At the PBEsol level, gamma-CsPbI3 (Pnma) (+0.5% biaxial strain in the (001) plane) shows a lowest optical phonon at the zone centre (negative if imaginary) of 16.57 cm⁻¹.